## In₃Se (101̄0) surface in R3̄m, 5.7 Å thick
GGA-PBEsol results
theoretical bandgap: 0.00 eV